Simulation summary

crystal, system, theory, remark, result
"uncovered, distorted (100) face of TaN in its cubic phase", "surface Ta atom (bonded to H and 5 N; 0.7 Å below the adsorbate-free surface's top heavy atom; one of 2 alike) beside intact adsorbed SiH2(NHtBu)2, coverage = 0.65/nm2", RPBE ΔSCF on r²SCAN+rVV10 geometries, "its lab check passed, but had no case like this; the thin slab distorts; the surface is metastable, as it has a lower form; the slab is probably too thin, so it may be 0.4 eV off; its calibration, in a metal, may not carry over", "core-level Ta 4f7/2 binding energy (from the Fermi level, calibrated to one measured line) 23.58 eV"
bare Ta(110), "surface Ta atom (bonded to 10 Ta, and to N of the adsorbate; 0.3 Å above the adsorbate-free surface's top heavy atom) beside intact adsorbed SiMe3(NMe2), coverage 0.81 per nm²", RPBE ΔSCF on r²SCAN+rVV10 geometries, "its lab check passed, but had no case like this", "core-level Ta 4f7/2 binding energy (from the Fermi level, calibrated to one measured line) 22.27 eV; core-level Ta 4f7/2 binding-energy shift (relative to the substrate's own line) 0.70 eV"
adsorbate-free Co (0001) facet, "Ta atom (in Cl4Ta; bonded to 4 Cl, and to 2 Co of the surface) of the adsorbed product of the step TaCl5 → TaCl4* + Cl*, coverage = 1.19/nm2", PBEsol ΔSCF on r²SCAN+rVV10 geometries, "its lab check passed, but had no case like this; its calibration, in a metal, may not carry over; the product may have lower forms; about the mean of a spin-split line; less sure for a transition metal in a compound", "core-level Ta 4f7/2 binding energy (from the Fermi level, calibrated to one measured line) 23.88 eV"
amorphous HfO2 with a surface OH density of 6.7 nm⁻², "Ta atom (bonded to 5 F, and to 2 O of the surface) of intact adsorbed TaF5, coverage = 0.84/nm2", HSE06 ΔSCF on r²SCAN+rVV10 geometries, "its lab check passed, but had no case like this; one small patch, and a learned potential made the glass; its calibration, in a metal, may not carry over; less sure, as electrons probably drifted into a level that the hole pulls down; less sure for a transition metal in a compound", "core-level Ta 4f7/2 binding energy (from the vacuum level of the adsorbate-free surface, calibrated to one measured line) 32.86 eV"
amorphous Ta2O5 with 4.7 OH per nm², "surface Ta atom (bonded to 6 O; 3.8 Å below the adsorbate-free surface's top heavy atom) beside intact adsorbed MoO2Cl2, coverage 0.79 per nm²", HSE06 ΔSCF on r²SCAN+rVV10 geometries, "its lab check passed, but had no case like this; one small patch, and a learned potential made the glass; the surface is metastable, as it has a lower form; its calibration, in a metal, may not carry over; less sure for a transition metal in a compound", "core-level Ta 4f7/2 binding energy (from the vacuum level of the adsorbate-free surface, calibrated to one measured line) 31.06 eV"